First-principles data

Task: estimate the rev-vdW-DF2 result for the reaction Al(dmap)(CH3)* → Al(CH3)* + dmap* on Al/Cu-terminated η2-CuAl(001) (axes b < c < a) (dmap: 1-dimethylamino-2-propoxide) (remark: this method puts whole depositions too far uphill).
Answer: reaction energy with each species adsorbed separately 0.34 eV

Task: estimate the harmonic transition-state theory on RPBE//rev-vdW-DF2 result for the reaction Al(N(CH3)2)F* → AlF* + N(CH3)2* on Al-terminated D023-ZrAl3(110).
Answer: lg(k<sub>fwd</sub>/s⁻¹) at 200 °C 5.3, lg(k<sub>fwd</sub>/s⁻¹) at 300 °C 6.8, lg(k<sub>fwd</sub>/s⁻¹) at 400 °C 7.8 and log10 of the reverse reaction rate per site in s⁻¹ at unit coverages and 300 °C 7.1